RPBE gives a Si dangling bond backed by two C and one N near the nitrided SiO2/4H-SiC(11-20) interface (0.6 Å into the 4H-SiC from interface 1, total charge 0, reaction: Si• + H2 → Si-H + H) (remark: one path at one site in one model; a doubtful saddle; no saddle lies above both ends; the same calculation in HSE06 missed its lab check) a transition-state energy, E_TS, with the bare neutral dangling bond and H2 in the gas phase as the energy zero of 1.15 eV.
HSE06 gives STHs (O-O peroxide defect, q = +2) in a-In-Ga-O (In/Ga = 3/1) (in the few-Å vicinity of a VBM O atom, initially threefold coordinated (Ga 1.90 Å, In 2.13 Å, In 2.18 Å)) (remark: a learned potential made the glass; not checked against measurements, and a related check on crystals missed; one site in one model; includes a lasting rearrangement of the glass) a (2+/0) transition level below the conduction band of 1.12 eV and a (2+/0) transition level above the valence band of 1.17 eV.
rev-vdW-DF2 gives the CCHCHCHC(C)O/Ir(211) adsorption system a minimum bond length from adsorbed-species carbon to surface iridium of 2.00 Å, a longest C–C bond in the adsorbed species of 1.51 Å and a C–O bond length in the adsorbate of 1.22 Å.
PBEsol gives the band of the umbrella of CH3 bonded to C (mixed with the wag of CH2 bonded to C and N; 3 modes per cell) at the reacting site after the step O-H* + Hf(NEtMe)4 → O-Hf(NEtMe)3* + HNEtMe on Ge(100)-(2×1):H,OH (one of each per dimer, OH at the same end of every dimer in a row) (A_cell = 1.3 nm²) (remark: not checked against measurements; the product may have lower forms; rough, from few k-points) an IR intensity per cell summed over both in-plane directions of 68 km/mol.
unimolecular rate theory on CCSD(T)//PBE0-D3(BJ) predicts that gaseous tmeda (10 Pa in 100 Pa of N2, tmeda: tetramethylethylenediamine) (remark: the same calculation in ωB97M-V missed its lab check on main-group rates) has a log10 of the upper limit to the total single-step unimolecular decomposition rate in s⁻¹ at 100 °C of -21.4, a log10 of the upper limit to the total single-step unimolecular decomposition rate in s⁻¹ at 200 °C of -12.4, a log10 of the upper limit to the total single-step unimolecular decomposition rate in s⁻¹ at 300 °C of -6.5, a log10 of the upper limit to the total single-step unimolecular decomposition rate in s⁻¹ at 400 °C of -2.4 and a temperature for an upper-limit total one-step unimolecular decomposition rate of 0.01 s⁻¹ of 410 °C.
r²SCAN+rVV10 on rescaled r²SCAN geometries predicts that one hydrogen atom captured by a single vacancy in Ru (space group No. 194) (H coordinated by 3 Ru, vacancy formation energy included, H referenced to gas-phase H2) (remark: not checked against measurements) has an energy of solution ΔE_sol (ZPE not included) of 2.72 eV and an impurity solution energy after r2SCAN zero-point correction of 2.76 eV.
rev-vdW-DF2 gives decomposition of adsorbed CH3NH2 to adsorbed CH3 and adsorbed NH2 on the Rh(111) surface (remark: not checked against measurements) a reaction energy for separately adsorbed reactants and products of 0.15 eV.
r²SCAN gives an O vacancy in amorphous InGaZnO4 of low density (5.24 g/cm³) (mean over O sites bonded to 3 In) (remark: a learned potential made the glass; not checked against measurements) a ΔE vs the average O site for the +2 charge state of -0.33 eV.
HSE06 gives Pt on a lattice site in Si-I (lowest formation energy configuration for each q) a change in defect formation energy at -1.5% volumetric strain under hydrostatic deformation, charge state +1, Fermi level at the VBM of -12 meV, a change in defect formation energy at +1.5% volumetric strain under hydrostatic deformation, charge state +1, Fermi level at the VBM of 11 meV, a change in defect formation energy at -2% biaxial strain in the (001) plane, most favorable orientation, charge state +1, Fermi level at the VBM of -101 meV, a change in defect formation energy at +2% biaxial strain in the (001) plane, most favorable orientation, charge state +1, Fermi level at the VBM of 88 meV, a formation enthalpy change of the defect in charge state +1 with uniaxial loading along [110] to -1% strain, preferred orientation, Fermi energy at the valence-band edge of 40 meV and a formation enthalpy change of the defect in charge state +1 with uniaxial loading along [110] to +1% strain, preferred orientation, Fermi energy at the valence-band edge of -22 meV.
r²SCAN on HSE06 geometries gives a vacancy of Hf next to a vacancy of O in HfO2 (space group Pca21) (charge -1, spin 1/2, on the O site with 3 Hf at a mean 2.10 Å, about C1 symmetry, nucleus: O with 3 Hf at 2.03 to 2.14 Å, 2.72 Å from the atom with the most spin) (remark: this charge is never the stable one; the electron may be partly the host's own; in a test radical the isotropic part was over 25% off the all-electron value) a ¹⁷O hyperfine coupling (A_xx + A_yy + A_zz)/3 of -4.71 MHz and a ¹⁷O anisotropic hfi parameter (A∥ − a)/2 of -3.74 MHz.
r²SCAN predicts that an O atom (bonded to 2 In and 1 Ga; 3.06 Å from the defect) at an O vacancy holding one H (charge -1; as H on metal; the missing O was bonded to 2 In and 1 Ga; nearest metals Ga at 1.8 Å, In at 2.2 Å, In at 2.2 Å, Ga at 3.4 Å and In at 3.5 Å) in amorphous mixed oxide of indium, gallium and zinc in the atomic proportions 2:3:1 (remark: such values missed their lab check; a learned potential made the glass; it may ionize in a larger cell; metals trap two of the electrons, and in HSE06 such forms are almost never as stable as charge +1; includes a lasting rearrangement of the glass) has a ¹⁷O quadrupole coupling C_Q (eQV_zz/h) of 4.03 MHz and an EFG asymmetry parameter η of 0.70.
ωB97M-V//ωB97X-D3(BJ) gives gaseous WF4 (name: tungsten tetrafluoride) a positive-ion energy change on relaxing from the neutral's geometry of -0.99 eV and an energy of the relaxed anion relative to the anion at the neutral geometry of -0.59 eV.
r²SCAN gives an O atom (bonded to 4 In; 3.95 Å from the defect) at an O vacancy (charge +2; the missing O was bonded to 1 In, 1 Ga and 2 Zn; nearest metals Zn at 1.9 Å, Ga at 2.0 Å, In at 2.0 Å, Zn at 2.7 Å and Zn at 3.7 Å) in amorphous mixed oxide of indium, gallium and zinc in the atomic proportions 2:1:1 (remark: not checked against measurements; a learned potential made the glass; includes a lasting rearrangement of the glass; without the cell's charged background, about 0.2 eV higher per unit of positive charge; with the core hole its sign may differ) an initial-state oxygen 1s core-electron binding energy minus its mean value in the film without defects of -0.04 eV and a ΔE_B(O 1s, initial state) with respect to the same site in the defect-free cell of 0.20 eV.
ωB97M-V//ωB97X-D3(BJ) gives gas-phase TaCl3I fragmenting into TaCl2I and atomic chlorine (remark: not checked against measurements; a ground state's spin is unsure) a 0 K bond dissociation energy of 4.42 eV.
RPA@PBEsol//r²SCAN+rVV10 gives EtSH adsorbed on α-cristobalite SiO2(101) with 4.9 F per nm² (molecularly adsorbed at 0.61 per nm²) (remark: not checked against measurements) an adsorption energy (negative if bound) of -0.25 eV.
r²SCAN-D4//ωB97X-D3(BJ) gives the gas-phase dissociative electron attachment e⁻ + InCpMe → InMe + Cp⁻ (remark: not checked against measurements) a thermodynamic energy threshold E_thr at 0 K of -0.41 eV.